Calculations on a (110) film of Cs2Rh2NiS4 (about 8 Å thick (on the ordered crystal's own axes), with Te for the outermost S) with HSE yield a largest spin moment on one atom of 0.670 μB.

With MVS, we obtain for the (100) surface plane of K2CdSnS4 in I-42m, #121 (slab thickness = 15.4 Å) an ionization potential of 6.59 eV.

With GGA-PBEsol, we obtain for Ag4Zn4AlGa3Te12 in P1 an energy of mixing from AgZnGaTe3 and AgZnAlTe3 in the Cm structure of 0.140 meV/atom.

Calculations on the neutral copper interstitial in GeSi13 in R3, #146 (28-atom host supercell) with optB88-vdW yield a calculated widest gap near the Fermi level of 0.565 eV and a calculated gap between filled and empty levels of 0.000 eV.